Within r²SCAN, CoPdSb$_{4}$ (P2/m) is found to have a formation energy of -0.23 eV/atom.
Ac2Hg3O6 (C2/m) was studied in r²SCAN, where its formation energy equals -1.93 eV/atom.
Within r²SCAN, Ti$_{2}$Ge (P6$_{3}$/mmc) is found to have a formation energy of -0.61 eV/atom.
CuNiF$_{5}$ (Immm) was studied in r2SCAN+U, where its formation energy equals -1.87 eV/atom.
Within r²SCAN, La$_{2}$Ni$_{3}$Si$_{2}$ (P2$_{1}$/c) is found to have a formation energy of -0.71 eV/atom.
Within r²SCAN, ordered Cu$_{7}$Ge$_{0.5}$Si$_{0.5}$ (Amm2) is found to have a formation energy of 0.03 eV/atom.
Within r2SCAN+rVV10, Ba$_{3}$O (Cmme) is found to have a formation energy of -1.38 eV/atom.
Within r²SCAN, MgAgGa$_{3}$ (P2$_{1}$/m) is found to have a formation energy of -0.05 eV/atom.
La$_{6}$AsP$_{3}$Se$_{2}$ (C2/m) was studied in r2SCAN+rVV10, where its formation energy equals -2.04 eV/atom.
Ni$_{3}$PdN (Cmmm) was studied in r²SCAN, where its formation energy equals 0.03 eV/atom.
As measured, Mg3Cd (P63/mmc) has a formation enthalpy of -22.6 kJ/mol for Mg3Cd (298 K). D019 Mg$_{0.75}$Cd$_{0.25}$ was studied in r²SCAN, where its formation energy equals -0.08 eV/atom.
Within r2SCAN+rVV10, ordered KNaSe$_{0.5}$S$_{0.5}$ (P4mm) is found to have a formation energy of -1.30 eV/atom.